| Crystal | Symmetry | Functional | Result |
|---|---|---|---|
| Tl2NpTe2O8 | P-1 | r2SCAN+U | Tl 6s orbital occupancy per atom 1.8; barycentre of the filled part of the Tl 6s band referenced to the valence band edge Ev -2.83 eV; Tl 6p orbital occupancy per atom 0.6; barycentre of the filled part of the Tl 6p band referenced to the valence band edge Ev -2.55 eV; Np 6d orbital occupancy per atom 1.7; barycentre of the filled part of the Np 6d band referenced to the valence band edge Ev -3.89 eV |
| Sr2MgRh4Sn3 | P-4m2 | r²SCAN | Rh 4d orbital occupancy per atom 8.7; DOS-weighted average of E − EF over occupied Rh 4d states -2.24 eV; Sn 5s orbital occupancy per atom 1.5; DOS-weighted average of E − EF over occupied Sn 5s states -7.90 eV; Sn 5p orbital occupancy per atom 2.9; DOS-weighted average of E − EF over occupied Sn 5p states -3.03 eV |
| Ca2MgTeO6 | P21/c | r²SCAN | Te 5s orbital occupancy per atom 0.6; barycentre of the filled part of the Te 5s band referenced to the valence band edge Ev -8.77 eV; Te 5p orbital occupancy per atom 1.2; barycentre of the filled part of the Te 5p band referenced to the valence band edge Ev -4.89 eV; O 2p orbital occupancy per atom 5.2; barycentre of the filled part of the O 2p band referenced to the valence band edge Ev -1.79 eV |
| Fe2CoPdPt4 | P4mm | r²SCAN | Pt 5d orbital occupancy per atom 9.0; DOS-weighted average of E − EF over occupied Pt 5d states -3.61 eV |
| La2Cu15Zn2 | R-3m | r²SCAN | La 5d orbital occupancy per atom 2.6; DOS-weighted average of E − EF over occupied La 5d states -2.76 eV; La 4f orbital occupancy per atom 0.2; DOS-weighted average of E − EF over occupied La 4f states -2.36 eV; Cu 3d orbital occupancy per atom 9.8; DOS-weighted average of E − EF over occupied Cu 3d states -3.21 eV |
| NpO2(IO3)2 | P21/c | r2SCAN+rVV10 | Np 6d orbital occupancy per atom 1.6; barycentre of the filled part of the Np 6d band referenced to the valence band edge Ev -3.99 eV; Np 5f orbital occupancy per atom 3.7; barycentre of the filled part of the Np 5f band referenced to the valence band edge Ev -1.92 eV; I 5p orbital occupancy per atom 2.1; barycentre of the filled part of the I 5p band referenced to the valence band edge Ev -5.75 eV |
| Mg6ZnCrO8 | P4/mmm | r2SCAN+U | Zn 3d orbital occupancy per atom 9.9; DOS-weighted average of E − EF over occupied Zn 3d states -8.80 eV; Cr 3d orbital occupancy per atom 4.5; DOS-weighted average of E − EF over occupied Cr 3d states -3.51 eV; O 2p orbital occupancy per atom 5.4; DOS-weighted average of E − EF over occupied O 2p states -6.86 eV |
| C32H26CoF6N4O6 | P-1 | r2SCAN+rVV10 | C 2p orbital occupancy per atom 2.6; barycentre of the filled part of the C 2p band referenced to the valence band edge Ev -6.09 eV; O 2p orbital occupancy per atom 4.8; barycentre of the filled part of the O 2p band referenced to the valence band edge Ev -4.68 eV; F 2p orbital occupancy per atom 5.0; barycentre of the filled part of the F 2p band referenced to the valence band edge Ev -7.34 eV |
| YRhAs | P-62m | r²SCAN | Y 4d orbital occupancy per atom 2.2; DOS-weighted average of E − EF over occupied Y 4d states -3.12 eV; Rh 4d orbital occupancy per atom 8.3; DOS-weighted average of E − EF over occupied Rh 4d states -2.60 eV; As 4s orbital occupancy per atom 1.5; DOS-weighted average of E − EF over occupied As 4s states -11.97 eV |
| Tl4PoBr2 | I-42d | r2SCAN+rVV10 | Tl 6s orbital occupancy per atom 1.9; barycentre of the filled part of the Tl 6s band referenced to the valence band edge Ev -4.92 eV; Tl 6p orbital occupancy per atom 1.0; Po 6p orbital occupancy per atom 4.3; barycentre of the filled part of the Po 6p band referenced to the valence band edge Ev -1.33 eV; Br 4p orbital occupancy per atom 5.3 |
| CaPdZnGe2 | I-4m2 | r²SCAN | Pd 4d orbital occupancy per atom 9.4; DOS-weighted average of E − EF over occupied Pd 4d states -3.34 eV; Zn 3d orbital occupancy per atom 10; DOS-weighted average of E − EF over occupied Zn 3d states -7.60 eV; Ge 4s orbital occupancy per atom 1.5; DOS-weighted average of E − EF over occupied Ge 4s states -8.94 eV |
| MoPd3Pt3 | P63/m | r²SCAN | Mo 4d orbital occupancy per atom 5.0; DOS-weighted average of E − EF over occupied Mo 4d states -3.35 eV; Pd 4d orbital occupancy per atom 9.3; DOS-weighted average of E − EF over occupied Pd 4d states -2.85 eV; Pt 5d orbital occupancy per atom 8.9; DOS-weighted average of E − EF over occupied Pt 5d states -3.69 eV |
| ordered Ba0.8Ca0.2ZrO3 | P4/mmm | r²SCAN | Ba 5p orbital occupancy per atom 5.9; barycentre of the filled part of the Ba 5p band referenced to the valence band edge Ev -10.75 eV; Zr 4d orbital occupancy per atom 1.8; barycentre of the filled part of the Zr 4d band referenced to the valence band edge Ev -2.84 eV; O 2p orbital occupancy per atom 5.1; barycentre of the filled part of the O 2p band referenced to the valence band edge Ev -1.76 eV |
| tellurium | P63mc | r2SCAN+rVV10 | Te 5s orbital occupancy per atom 1.9; barycentre of the filled part of the Te 5s band referenced to the valence band edge Ev -11.35 eV; Te 5p orbital occupancy per atom 4.0; barycentre of the filled part of the Te 5p band referenced to the valence band edge Ev -3.11 eV |
| Ti2PtAl | Immm | r²SCAN | Ti 3d orbital occupancy per atom 2.9; DOS-weighted average of E − EF over occupied Ti 3d states -1.76 eV; Pt 5d orbital occupancy per atom 8.9; DOS-weighted average of E − EF over occupied Pt 5d states -4.04 eV; Al 3p orbital occupancy per atom 2.5; DOS-weighted average of E − EF over occupied Al 3p states -3.10 eV |
| LaPt3P | I4mm | r²SCAN | P 3p orbital occupancy per atom 3.5; DOS-weighted average of E − EF over occupied P 3p states -5.59 eV |
| HfPt2Cu | P4/mmm | r²SCAN | Hf 5d orbital occupancy per atom 2.9; DOS-weighted average of E − EF over occupied Hf 5d states -3.79 eV; Pt 5d orbital occupancy per atom 9.0; DOS-weighted average of E − EF over occupied Pt 5d states -3.90 eV; Cu 3d orbital occupancy per atom 9.7; DOS-weighted average of E − EF over occupied Cu 3d states -2.79 eV |
| HgBiAs | R3m | r2SCAN+rVV10 | Hg 5d orbital occupancy per atom 10; DOS-weighted average of E − EF over occupied Hg 5d states -6.90 eV; Bi 6s orbital occupancy per atom 1.9; DOS-weighted average of E − EF over occupied Bi 6s states -11.26 eV; Bi 6p orbital occupancy per atom 2.9; DOS-weighted average of E − EF over occupied Bi 6p states -3.59 eV |
| Ti8O15 | P1 | r2SCAN+U | Ti 3d orbital occupancy per atom 1.9; barycentre of the filled part of the Ti 3d band referenced to the valence band edge Ev -5.40 eV; O 2p orbital occupancy per atom 4.9; barycentre of the filled part of the O 2p band referenced to the valence band edge Ev -5.02 eV |
| Zr2Ru5Si3 | Cmc21 | r²SCAN | Zr 4d orbital occupancy per atom 3.0; DOS-weighted average of E − EF over occupied Zr 4d states -2.55 eV; Ru 4d orbital occupancy per atom 7.4; DOS-weighted average of E − EF over occupied Ru 4d states -2.59 eV; Si 3p orbital occupancy per atom 2.7; DOS-weighted average of E − EF over occupied Si 3p states -3.95 eV |
| Lu4Ru7Ge6 | Im-3m | r²SCAN | Lu 5d orbital occupancy per atom 2.2; DOS-weighted average of E − EF over occupied Lu 5d states -2.96 eV; Lu 4f orbital occupancy per atom 14; DOS-weighted average of E − EF over occupied Lu 4f states -4.24 eV; Ru 4d orbital occupancy per atom 7.4; DOS-weighted average of E − EF over occupied Ru 4d states -2.11 eV |
| Rb3Ir2H9 | P63/mmc | r²SCAN | Rb 4p orbital occupancy per atom 6.0; barycentre of the filled part of the Rb 4p band referenced to the valence band edge Ev -10.49 eV; Ir 5d orbital occupancy per atom 8.1; barycentre of the filled part of the Ir 5d band referenced to the valence band edge Ev -1.79 eV; H 1s orbital occupancy per atom 1.2; barycentre of the filled part of the H 1s band referenced to the valence band edge Ev -3.27 eV |
| Sb4Se3SI4 | Pm | r2SCAN+rVV10 | Sb 5s orbital occupancy per atom 1.9; barycentre of the filled part of the Sb 5s band referenced to the valence band edge Ev -8.05 eV; Sb 5p orbital occupancy per atom 2.5; Se 4p orbital occupancy per atom 4.4; barycentre of the filled part of the Se 4p band referenced to the valence band edge Ev -2.41 eV; S 3p orbital occupancy per atom 4.5 |
| NaFeI4 | I-4 | r2SCAN+U+rVV10 | Fe 3d orbital occupancy per atom 6.1; barycentre of the filled part of the Fe 3d band referenced to the valence band edge Ev -5.33 eV; I 5p orbital occupancy per atom 5.5; barycentre of the filled part of the I 5p band referenced to the valence band edge Ev -1.21 eV |
| YScIrCu | F-43m | r²SCAN | Y 4d orbital occupancy per atom 2.4; DOS-weighted average of E − EF over occupied Y 4d states -2.69 eV; Sc 3d orbital occupancy per atom 1.8; DOS-weighted average of E − EF over occupied Sc 3d states -2.30 eV; Ir 5d orbital occupancy per atom 8.1; DOS-weighted average of E − EF over occupied Ir 5d states -2.76 eV |
| WPdPt2 | P4/mmm | r²SCAN | W 5d orbital occupancy per atom 4.8; DOS-weighted average of E − EF over occupied W 5d states -3.54 eV; Pd 4d orbital occupancy per atom 9.3; DOS-weighted average of E − EF over occupied Pd 4d states -2.56 eV; Pt 5d orbital occupancy per atom 8.9; DOS-weighted average of E − EF over occupied Pt 5d states -4.02 eV |
| strontium hexaaluminate | P63/mmc | r²SCAN | Al 3p orbital occupancy per atom 0.7; barycentre of the filled part of the Al 3p band referenced to the valence band edge Ev -4.27 eV; O 2p orbital occupancy per atom 5.2; barycentre of the filled part of the O 2p band referenced to the valence band edge Ev -3.08 eV |
| Mg3InBi | Cmcm | r2SCAN+rVV10 | Bi 6p orbital occupancy per atom 4.5; DOS-weighted average of E − EF over occupied Bi 6p states -2.90 eV |
| Ba4Bi2O | P21/m | r2SCAN+rVV10 | Ba 5p orbital occupancy per atom 5.9; barycentre of the filled part of the Ba 5p band referenced to the valence band edge Ev -13.38 eV; Bi 6s orbital occupancy per atom 1.8; barycentre of the filled part of the Bi 6s band referenced to the valence band edge Ev -9.35 eV; Bi 6p orbital occupancy per atom 4.8; barycentre of the filled part of the Bi 6p band referenced to the valence band edge Ev -0.83 eV |
| cesium pyrosulfate | C2/c | r²SCAN | Cs 5p orbital occupancy per atom 6.0; barycentre of the filled part of the Cs 5p band referenced to the valence band edge Ev -5.54 eV; S 3p orbital occupancy per atom 1.3; barycentre of the filled part of the S 3p band referenced to the valence band edge Ev -6.00 eV; O 2p orbital occupancy per atom 4.9; barycentre of the filled part of the O 2p band referenced to the valence band edge Ev -2.61 eV |
| Hf2Fe2CoRhAl2 | P-4m2 | r²SCAN | Hf 5d orbital occupancy per atom 3.2; barycentre of the filled part of the Hf 5d band referenced to the valence band edge Ev -2.86 eV; Fe 3d orbital occupancy per atom 7.0; barycentre of the filled part of the Fe 3d band referenced to the valence band edge Ev -1.40 eV; Co 3d orbital occupancy per atom 7.9; barycentre of the filled part of the Co 3d band referenced to the valence band edge Ev -2.03 eV |
| Zr2TiBi | P4/mmm | r²SCAN | Zr 4d orbital occupancy per atom 3.2; DOS-weighted average of E − EF over occupied Zr 4d states -1.80 eV; Ti 3d orbital occupancy per atom 2.9; DOS-weighted average of E − EF over occupied Ti 3d states -1.27 eV; Bi 6s orbital occupancy per atom 1.6; DOS-weighted average of E − EF over occupied Bi 6s states -11.88 eV |